| Compound | Space group | Case | Functional | Result |
|---|---|---|---|---|
| Ag2 Ba1 P2 Sr1 | P-3m1 | -1.2% biaxial strain in the (0001) plane | PBEsol | volume per atom 24 A^3/atom |
| beta-GaS | P63/mmc | +2.4% shear strain between [1-100] and [0001] | rVV10 | ΔE vs. the undeformed cell 0.429 meV atom⁻¹; shear stress τ 0.256 GPa |
| Cd2 P4 Si1 Sn1 | I-4 | +2.4% biaxial strain in the (110) plane | HISS+SOC | computed minimum direct energy gap 2.048 eV |
| As1 Nb1 P1 Ta1 | Pmm2 | -1% biaxial strain in the (001) plane | SevenNet-l3i5 (machine-learned potential) | frequency of the lowest Γ-point optical mode (negative values denote imaginary frequencies) 61.74 cm^-1 |
| Cd3 S1 Se2 Te1 Zn1 | Amm2 | - | r²SCAN | density 5.373 g/cm^3; nearest-neighbor distance averaged over all atoms 2.574 Å; unit-cell edge length a 4.259 Å; length of lattice vector b 8.609 Å; lattice parameter c 12.14 Å; Cd–neighbour distance averaged over the 4 closest atoms 2.674 Å |
| Ag2 Br1 Cl3 | Pm | - | TPSS | mean density of states in a window of roughly ±0.4 eV centred on EF 0.652 states/eV per atom |
| C5 Mo2 Ta2 W1 | P3m1 | - | HSE06 | computed E_gap 0.0 eV |
| As4 In4 Mg1 Se1 | R3m | - | PBEsol | volume per atom 28 A^3/atom |